DFT results

## Ga4Al2As5Sb [P1], neutral As vacancy (site 1 of 5), 24-atom cell
r2SCAN meta-GGA results
average nearest-neighbor outward relaxation at the defect site: -0.177 angstrom
largest host-atom relaxation distance: 0.577 angstrom

## SrAu3Sn2 [C2/m], (110) surface, 9.2 Å film
DFT-LDA results
vacuum work function: 3.52 eV

## K2AuAgO4 [Pm], Cu substituting for Ag, 1 in 4
HSE06 hybrid DFT results
calculated widest DOS gap near the Fermi level EF: 2.371 eV
calculated energy of the lowest unoccupied state relative to the highest occupied state: 2.371 eV

## AuSbTe2 [Cmmm], substitutional bismuth impurity at the tellurium site (Bi_Te), 1 in 16
SG4 results
density of states within about 0.4 eV of the Fermi energy: 0.487 states/eV per atom

## HfZr3WC5 [R3m]
DFT-LDA results
remark: doubtful: the cells may differ in a second way, such as a distortion that only some of them made, so their differences needn't come from the stated change
density of states within about 0.4 eV of the Fermi energy: 0.241 states/eV per atom

## BaNiO3 [P6_3mc], (11-20) surface, 8.4 Å film
r2SCAN meta-GGA results
remark: doubtful
surface energy γ: 1.05 J/m^2

## TaCuGa2 [P4/mmm], substitutional hafnium impurity at the tantalum site (Hf_Ta), 1 in 8
DFT-LDA results
density of states within about 0.4 eV of the Fermi energy: 0.239 states/eV per atom

## Al2BAs3 [Imm2], (010) surface, 11.4 Å film
LAK results
electron affinity χ: 3.88 eV

## YAuGa6 [P4/mmm], neutral yttrium-on-gallium antisite (Y_Ga) (next to 5 Ga), 32-atom cell, from the pure elements
HSE06 hybrid DFT results
remark: doubtful: it includes the strain energy of another functional's geometry
formation enthalpy: 0.33 eV

## TaSi2 [P3_112], substitutional germanium impurity at the tantalum site (Ge_Ta), 1 in 9
r2SCAN+SOC results
remark: doubtful: it includes the strain energy of another functional's geometry
substitution energy: 5.01 eV

## MgSiPAs [Cc], (010) surface, 16.5 Å film
mTASK results
calculated electronic band gap: 1.75 eV

## Sc2BiSe [R-3m]
HSE06 hybrid DFT results
calculated electronic band gap: 0.00 eV

## NbAs [I4_1md], substitutional platinum impurity at the arsenic site (Pt_As), 1 in 18
HSE06 hybrid DFT results
remark: doubtful: it includes the strain energy of another functional's geometry
substitution energy: 2.92 eV

## Rh8Ni [I4/mmm], (001) surface, 3.8 Å film
HISS results
remark: doubtful: it includes the strain energy of another functional's geometry
surface energy γ: 2.67 J/m^2

## Ge2Si2C [Imm2]
OFR2 results
density of states within about 0.2 eV of the Fermi energy: 0.085 states/eV per atom

## sodalite-type Ca4Al6O13, substitutional rhodium impurity at the aluminum site (Rh_Al), 1 in 12
r2SCAN meta-GGA results
substitution energy: 8.48 eV

## Hf3Ti2NbCoSb2 [Amm2]
HSE06 hybrid DFT results
density of states within about 0.4 eV of the Fermi energy: 0.466 states/eV per atom
mixing enthalpy with respect to P-62m Hf3Ti3CoSb2 and P-62m Hf3Nb3CoSb2: -4.629 meV per atom

## Pt2Pd3Zn2, (100) film, about 13 Å thick (on the ordered crystal's own axes), with Cu for the outermost Pd
r2SCAN meta-GGA results
vacuum work function: 4.67 eV

## Cd4Hg3Te7 [R3m]
HSE06 hybrid DFT results
unit-cell edge length a: 8.041 angstrom
b-axis lattice constant: 4.642 angstrom
cell parameter along the c axis: 26.64 angstrom

## LaIr2Al3 [Cmcm], (110) surface, 6.2 Å film
N12 results
remark: doubtful: it includes the strain energy of another functional's geometry
surface energy γ: 1.82 J/m^2

## NaHg2GaO4 [I-42m]
MACE-MPA-0+D3(BJ) (machine-learned potential) results
compression modulus: 74 GPa

## Tl2ReCl6 [Fm-3m], (111) surface, 11.2 Å film
HISS results
remark: not the ground state
maximum local spin moment: 2.169 μB

## Sc8BiSbSe6 [Cmmm]
HSE06 hybrid DFT results
remark: doubtful: it includes the strain energy of another functional's geometry
E_form: -1.52 eV/atom

## Nb2Si25C27 [Imm2], close pair
PET-OMat-S (machine-learned potential) results
defect–defect interaction energy (negative if attractive): -0.033 eV

## Ni6ZnGa8 [R-3]
DFT (PBEsol) results
remark: without LO-TO splitting
ω_max(Γ): 279 cm^-1

## BaZrF6 [Cmme], (110) surface, 15.8 Å film
HSE06 hybrid DFT results
calculated electronic band gap: 8.56 eV

## MgAu7Al2 [I4/mmm]
r2SCAN meta-GGA results
E_form: -0.35 eV/atom

## Nb4AlC2 [Cmcm], In substituting for Al, 1 in 4
HSE03 results
density of states within about 0.4 eV of the Fermi energy: 0.374 states/eV per atom

## Au3Ag [P6_3/mmc], (0001) surface, 7.2 Å film
HSE06 hybrid DFT results
remark: doubtful: it includes the strain energy of another functional's geometry
surface energy γ: 0.76 J/m^2

## Mo3VSe4Te4 [P3m1]
HSE06 hybrid DFT results
calculated energy of the lowest unoccupied state relative to the highest occupied state: 0.197 eV
maximum local spin moment: 1.284 μB

## SiSbSe3, neutral selenium vacancy (V_Se) in a sheet, 30-atom cell
r2SCAN meta-GGA results
vertical distance between the top and bottom atoms: 3.849 angstrom
average nearest-neighbor outward relaxation at the defect site: -0.357 angstrom
largest host-atom relaxation distance: 0.358 angstrom

## Ca6SeTe2S3 [C2]
SOGGA11 results
E_form: -1.83 eV/atom